Within MS-PBEl, the (010) surface plane of B19′ TiPd (6.8 Å thin film) is found to have an average DOS within approximately ±0.2 eV of the Fermi level of 1.497 states/eV per atom.
Within DFT-HSE06, tetragonal TiRhCu2 (I4/mmm) is found to have an average DOS within approximately ±0.2 eV of the Fermi level of 0.310 states/eV per atom and a mean Fermi velocity ⟨v_F⟩ of 5.343 10⁵ m/s.
TaPd2 (I4/mmm) was studied in optPBE-vdW, where its average DOS within approximately ±0.2 eV of the Fermi level equals 0.562 states/eV per atom and its mean Fermi velocity ⟨v_F⟩ equals 3.804 10⁵ m/s.
Within DFT-HSE06, a (11-20) film of TaWC2 (≈7 Å thick, Ta → Nb substitution at the outermost Ta sites) is found to have an average DOS within approximately ±0.2 eV of the Fermi level of 0.397 states/eV per atom.
Within MVS, the (100) surface plane of orthorhombic La2Ru2Al (Immm) (6.0 Å thin film) (remark: doubtful) is found to have an average DOS within approximately ±0.2 eV of the Fermi level of 0.626 states/eV per atom.
A (100) film of Au3CuIn (film thickness ~8 Å, plane indexed on the ordered lattice, Sn replacing the outermost In atoms) was studied in DFT-HSE06, where its average DOS within approximately ±0.2 eV of the Fermi level equals 0.319 states/eV per atom.
Within r2SCAN+rVV10, the (100) surface plane of tetragonal W4Mn (I4/m) (6.9 Å thin film) is found to have an average DOS within approximately ±0.2 eV of the Fermi level of 0.722 states/eV per atom, a spin polarization near E_F of -8.01 % and a maximum local spin moment of 3.664 μ_B.
The (11-20) surface of Pd2AuCuSn4 (P-3m1) (10.3 Å film) was studied in HSEsol, where its average DOS within approximately ±0.2 eV of the Fermi level equals 0.396 states/eV per atom.
LaTi2Rh2 (I4/mmm) was studied in DFT-PBEsol, where its average DOS within approximately ±0.2 eV of the Fermi level equals 0.908 states/eV per atom.
Within MS-PBEl, the (100) surface plane of tetragonal WRhPt (I4mm) (5.5 Å thin film) is found to have an average DOS within approximately ±0.2 eV of the Fermi level of 1.155 states/eV per atom.
Within DFT-r2SCAN, tetragonal Pu2Rh2In (P4/mbm) is found to have an average DOS within approximately ±0.2 eV of the Fermi level of 1.230 states/eV per atom, a spin polarization near E_F of 65.23 % and a maximum local spin moment of 4.674 μ_B.
Within DFT-r2SCAN, the (100) surface plane of tetragonal Hf2Zn2Ga (P4/mbm) (6.4 Å thin film) is found to have an average DOS within approximately ±0.2 eV of the Fermi level of 0.566 states/eV per atom.
The (101) surface of MoRh5Ga4 (P4/mmm) (11.3 Å film) was studied in DFT-HSE06, where its average DOS within approximately ±0.2 eV of the Fermi level equals 0.336 states/eV per atom.
Within DFT-PBEsol, monoclinic CoCu3 (C2/m) is found to have an average DOS within approximately ±0.2 eV of the Fermi level of 0.843 states/eV per atom, a mean Fermi velocity ⟨v_F⟩ of 2.951 10⁵ m/s, a spin polarization near E_F of -57.18 %, a G_VRH of 70.72 GPa, a Young's modulus (Voigt–Reuss–Hill average) of 187.9 GPa and a maximum local spin moment of 1.418 μ_B.
The (110) surface plane of tetragonal Sc2Zr2Ag (I4/mmm) (4.5 Å thin film) was studied in DFT-HSE06 (remark: doubtful), where its average DOS within approximately ±0.2 eV of the Fermi level equals 0.895 states/eV per atom.
Within r2SCAN+SOC, the (10-10) surface plane of trigonal Y3PtZn2 (P-3m1) (8.5 Å thin film) is found to have an average DOS within approximately ±0.2 eV of the Fermi level of 0.746 states/eV per atom.